Calculated properties

crystal & case & method & remark & result \\
\hline
Al$_{0.67}$Sc$_{0.33}$N (wurtzite), B content 16.7% of cation sites & (0001) film at +1% biaxial strain, one quasi-random Al24Sc16B8N48 cell & LDA & not checked against measurements & lattice parameter a 3.231 Å; unit-cell edge c 4.725 Å \\
second intermediate in the aqueous cleavage of the Si-N bond of Si(NHSiH3)(OSiH3)(OH)-NHSiH3 (a cluster model of silicon oxynitride) by HF with H3O⁺ & 3 further explicit waters, etchant at 1 mol/L, its parts already together, associative path; at this point: adduct & ωB97M-V/SMD//B3LYP-D4 & - & Si-N WBO (bond to leaving group) 0.72; IAO charge on the central Si atom 1.84 e; IAO charge on the leaving N -1.15 e; Si-F Wiberg bond order (new bond) 0.49 \\
interstitial Ru atom in a-SiC:H with 42% H & charge 0, mean over cells & DD-PBE0 on r²SCAN geometries & not checked against measurements; the glass is a bond-switching model; an electronic state is unsure & diffusion barrier for 10 Å of travel starting at the global-minimum site 3.71 eV \\
amorphous Al2O3 with 7.2 F per nm² & - & r²SCAN+rVV10 & one small patch, and a learned potential made the glass; the surface is metastable, as it has a lower form; a thin slab's edges, which may be those of its other face & valence band edge energy on the absolute vacuum scale -8.39 eV; absolute CBM position (vacuum level at 0) -3.87 eV \\
Ce-doped monoclinic HfO$_{2}$ (P21/c) with 6.25% of cation sites substituted & clamped to the polar phase's (111) plane at -2% biaxial strain, in its own lowest orientation, one quasi-random Hf30Ce2O64 cell & LDA & not checked against measurements; the monoclinic phase is strongly distorted & mean static dielectric constant at fixed strain 22.7; strain-clamped static permittivity along the film normal, long axis at ~55° and twofold axis at ~55° to the normal, normal within its acute angle 22.2; mean electronic dielectric constant 5.15; smallest principal value of ε$_{r}$^S (static) 16.7; middle principal static relative permittivity at fixed strain 21.3; largest principal low-frequency dielectric constant, clamped (fixed strain) 30.0 \\
RuO(chd) adsorbed on Ru(0001) & chd: 1,3-cyclohexadiene & rev-vdW-DF2 & this method missed its lab check & ΔE$_{f}$ [Ru(s), CH$_{4}$(g), H$_{2}$O(g), H$_{2}$(g) reference] 5.14 eV \\
first intermediate in the aqueous cleavage of the Si-Ge bond of SiH2F-GeH3 (a cluster model of SiGe) by F⁻ & 3 further explicit waters, etchant at 1 mol/L, associative path; at this point: adduct & B3LYP-D4/C-PCM & - & distance between the central Si and the leaving Ge 2.403 Å \\
[Ni(C$_{2}$H$_{2}$O$_{2}$S)(H$_{2}$O)$_{4}$](aq) & octahedral, triplet, ligand bound by 1 carboxyl O and 1 thiol S; ligand, in any protonation state: thioglycolate & ωB97M-V/SMD//B3LYP-D4 with 12 explicit outer waters & - & combined IAO charge of all outer-sphere H2O molecules -0.06 e \\
reaction of RhCl(CO)$_{2}$ with HCOOH to form Rh(HCOO)(CO)$_{2}$ and HCl in the gas phase & - & ωB97X-D3(BJ) & - & Rh–O internuclear separation for the new bond in the first-listed product 2.11 Å; Mayer bond order of the new Rh-O bond in the first product 0.84; Hirshfeld atomic charge of rhodium in product 1 0.28 e; new H–Cl bond length in the second product 1.28 Å; H-Cl Mayer BO (bond formed, product 2) 0.99 \\
H-transfer step from adsorbed CHCHCH$_{2}$O to the Co(0001) surface, CHCHCH$_{2}$O* → CCHCH$_{2}$O* + H* & - & r²SCAN+rVV10//rev-vdW-DF2 & the same calculation in rev-vdW-DF2 missed its lab check & reaction barrier measured from the adsorbed reactant 0.24 eV \\
benzaldehyde adsorbed on amorphous SiO2 with 4.1 OH per nm² & coverage 0.69 per nm², reacted: its O on 1 Si, 1 of its C on 1 O, inserted into a surface bond, and in the surface 1 Si-O bond opened & r²SCAN+rVV10 & this method missed its lab check; one small patch, and a learned potential made the glass; the surface is metastable, as it has a lower form; other products may be lower & reactive adsorption energy relative to the gas-phase molecule (negative = exothermic) -1.40 eV \\
Mo(C6H6)(CO)3* dissociation into Mo(CO)3* and C6H6* on O-precovered Mo(110) (11.4 O/nm²) & surface cell area 1.75 nm² & rev-vdW-DF2 & this method missed its lab check on clean surfaces' barriers; the layer rearranges into a higher form than its reference, and a lower one may exist; the layer has a lower arrangement that the search missed; the surface itself rearranges; only an estimate, as no saddle converged & reaction barrier measured from the adsorbed reactant 2.55 eV; reverse activation energy relative to the separately adsorbed products 2.21 eV \\